- KSrGeNbO6 (P4/nmm): HSE06 calculated minimum direct band gap 4.54 eV
- SnZn4Ge4As6Te (F-43m), (331) facet: r²SCAN specific surface energy 0.70 J m⁻²
- Hf3P2S3 (C2/m), no spin: r2SCAN+rVV10 heat of formation -1.44 eV/atom
- Ag2SrAs2O7 (P1): r²SCAN heat of formation -1.44 eV/atom
- RuCu2O4 (P4_1): r²SCAN heat of formation -0.86 eV/atom
- Ta3Ir3Bi2 (Cm): PET-MAD, harmonic, on a structure that the potential relaxed and DFT didn't frequency of the softest zone-centre optic mode with a machine-learning interatomic potential (negative when imaginary) 5 1/cm, highest Γ-point phonon frequency without LO-TO splitting (machine-learning potential) 191 1/cm, lowest phonon frequency at cell-doubling wavevectors from a machine-learning potential (negative if imaginary) 2 1/cm, imaginary soft-mode frequency from an ML potential (most negative value, 0 if none) 0 1/cm, highest phonon wavenumber calculated with a machine-learning force field 193 1/cm, ⟨ωph⟩ (ML potential) 105 1/cm
- Re6WC3N (P6_3mc): HSE06 calculated E_gap 0.00 eV
- LaAuRuO4 (P2/c): r²SCAN heat of formation -1.74 eV/atom
- Cu5NiCo2 (R-3m): r²SCAN shear modulus G 69 GPa, elastic modulus (E) 184 GPa
- chalcopyrite LISe: r2SCAN+rVV10 incompressibility 36 GPa
- Co2Rh4Be2Al3 (I4/mmm), double counting: fixed, bands: pbesol, kelvin: 600: PBEsol+DMFT at 600 K with a fixed double counting minimum of the magnetic-ion character at the VBM and at the CBM (DMFT, 0 if gapless or if the gap is set by a wide band) 0.00 %
- AlHf2O3 (Amm2): r²SCAN heat of formation -2.88 eV/atom
- Ba3(BO3)2 (R-3c): diffusion Monte Carlo on cohesion (with LDA's fixed nodes) diffusion Monte Carlo cohesive energy 6.14 eV/atom
- Fe5Ag2NaS9 (P2_1): r²SCAN net magnetization 0.00 μ_B/atom
- Sr2GaSnN3 (Pnma): r²SCAN heat of formation -0.62 eV/atom
- PtNbCuS4 (I-4): HSE06 calculated E_gap 1.31 eV
- V2P (Pnma): r²SCAN volumetric mass density 5.86 g/cm3, energy above the lowest-energy combination of other phases -9 meV/atom, cohesive energy (E_coh) 5.11 eV/atom, density of states at the Fermi level 0.64 per eV per atom
- Cd2BaP2 (P-3m1): HSEsol heat of formation -0.71 eV/atom
- Al2GaMnAs4 (I-42m), (103) facet: r²SCAN E_vac − EF 5.19 eV
- Mg2Y2O5 (P-3m1): r²SCAN volume 12.6 Å³ per atom
- OsScPb2O6 (R3): HSE06 volume 18.9 Å³ per atom
- FeNbHf2 (R-3m): r²SCAN volume 18.5 Å³ per atom
- CrSc2ZnO6 (P-1): r2SCAN+U calculated minimum direct band gap 1.56 eV
- Fe2(S2)(SO4)2·22H2O (P-1), (1-10) facet, same facet, different termination: r2SCAN+rVV10 specific surface energy 0.23 J m⁻²
- Bi3NbO5 (Pmn21): r2SCAN+rVV10 net magnetization 0.00 μ_B/atom
- CuRhRaH6 (P2_1/c): r2SCAN+rVV10 net magnetization 0.00 μ_B/atom
- Mn4Si2B (I4/mmm), (102) facet: r²SCAN (remark: perhaps lowered by a distortion) specific surface energy 1.47 J m⁻²
- LiBC7 (Pnma): a learned potential, on a structure that the potential relaxed and DFT didn't MLIP-relaxed volume (no DFT relaxation) 8.80 Å³ per atom, E_f (MLIP energy and geometry, not DFT-relaxed) -0.086 eV/atom, machine-learned force field energy above the hull of competing phases (MLFF-optimised geometry, not optimised by DFT) 71 meV/atom
- SnMoBa2As4 (P2_1/c): r²SCAN net magnetization 0.00 μ_B/atom
- Os2PdO6 (Immm): r²SCAN volume 11.4 Å³ per atom
- MoSe (I4/mmm): r2SCAN+rVV10 heat of formation -0.20 eV/atom [expt.: Mo6Se6 (phase not stated): formation enthalpy -478.4 kJ/mol (298 K, fluorine combustion calorimetry)]
- VSb2Te4 (R-3m): r2SCAN+rVV10 heat of formation -0.24 eV/atom